Computed values

a single Cu adatom on Mg(0001) / r2SCAN+rVV10 / distance to the nearest Mg atom (at its lowest site): 2.53 Å / height above the clean surface's outermost atom (at its lowest site): 1.57 Å / magnitude of its Hirshfeld spin moment (at its lowest site): 0.00 μB / energy in the hcp hollow less that in the fcc hollow: 0.000 eV
tetragonal (P42/nmc) HfO2 doped with 18.8 at.% Ti (cation basis), zero external stress, random alloy modelled by one Hf26Ti6O64 SQS / DFT-PBEsol (remark: not checked against measurements; the tetragonal cell is distorted, and is tetragonal only on average; the cell is held, and may deform if free) / mean optical permittivity: 5.44